Simulation summary

We ran LC-ωPBE-D3(BJ)/SMD//B3LYP-D4 on water-induced Si–Si bond scission in the Si(SiH$_3$)$_2$(OH)-SiH$_3$ cluster model of silicon in aqueous solution (6 additional explicit water molecules, pure water, associative mechanism) (remark: this method missed its lab check; the change with temperature is unreliable) and found that its per-bond log10 TST rate (rate in s⁻¹) in water alone at T = 80 °C is -4.2 and its per-bond log10 TST rate (rate in s⁻¹) in water alone at T = 160 °C is -3.0.
We ran one-shot HSE06 on r2SCAN+rVV10 orbitals and geometries on a free-standing (210) film of 5 cation layers cut from antipolar orthorhombic (Pbca) ZrO2 (indexed on a 10.1 × 5.3 × 5.1 Å cell, bare) (remark: this method missed its lab check; the k-mesh can miss a band edge) and found that its IP (bulk VBM, higher-vacuum-level side) is 7.12 eV and its ionization energy (IE) from the bulk VBM to the lower of the two faces' vacuum levels is 7.01 eV.
When the reaction N (adatom) + As (top layer) → N (top layer) + As (adatom) (an adatom's exchange into the top layer) on clean AlAs(110) (1.36 nm² cell) is calculated with transition-state theory on r2SCAN+rVV10 (remark: not checked against measurements; a lower path may exist), the common logarithm of the reaction rate constant over the barrier (s⁻¹) at T = 400 °C is 10.7, the common logarithm of the reaction rate constant over the barrier (s⁻¹) at T = 550 °C is 11.0 and the common logarithm of the reaction rate constant over the barrier (s⁻¹) at T = 700 °C is 11.3.
We ran DFT (r2SCAN) on a Ga atom (neighbours O at 1.80, 1.82, 1.83 and 1.88 Å; nearest metal Ga at 2.90 Å; 2.25 Å from the defect) at interstitial H (charge +1; as a hydroxyl; nearest metals Ga at 2.2 Å, Zn at 2.4 Å, Zn at 2.5 Å, Zn at 2.6 Å and Ga at 2.7 Å) in a-Ga-Zn-O (cation ratio Ga:Zn = 1:1) (remark: such values missed their lab check; a learned potential made the glass) and found that its quadrupole interaction constant C_Q of the ⁷¹Ga nucleus is -12.8 MHz and its EFG asymmetry parameter η is 0.52.
When the reaction O-H* + HfCp(NMe2)3 → O-Hf(C5H5)(NMe2)2* + HNMe2 (HfCp(NMe2)3 = (cyclopentadienyl)tris(dimethylamido)hafnium) at a full inhibitor layer of butanethiol (bound by BuSH + OH* → C4H9S* + H2O; 3.3 per nm²), less one molecule per cell, on amorphous HfO$_2$ with 6.7×10¹⁴ OH/cm² (supercell area of 1.19 nm²) is calculated with optB88-vdW//r2SCAN+rVV10 (remark: not checked against measurements; one patch of a glass that a learned potential made), the energy of the adsorbed products relative to the separated reactants is -1.37 eV.
We ran hybrid DFT (HSE06) on interstitial Os in c-Si (μ$_{tot}$(q = +1) = 1 μB, μ$_{tot}$(q = 0) = 2 μB) (remark: such energies were too low in their lab check) and found that its vertical optical emission energy, conduction band to defect, charge +1 before capture is 0.77 eV, its Franck-Condon photoionization energy for electron release from charge 0 is 0.81 eV, its vertical emission energy for radiative hole capture at charge state 0 is 0.33 eV and its vertical absorption energy for exciting a valence band electron to the defect at charge +1 is 0.37 eV.
We ran B2GP-PLYP-D3(BJ)//ωB97X-D3(BJ) on the SiCl⁻ + SiH$_3$O channel of dissociative attachment to SiCl(OSiH$_3$) in the gas phase (remark: not checked against measurements) and found that its thermodynamic energy threshold E$_{thr}$ at 0 K is 4.36 eV.
When gas-phase PH$_3$ elimination from AlH(PH$_3$)⁻ yielding AlH⁻ is calculated with ωB97M-V//ωB97X-D3(BJ) (remark: not checked against measurements), the ΔE$_{diss}$(0 K) is 0.28 eV.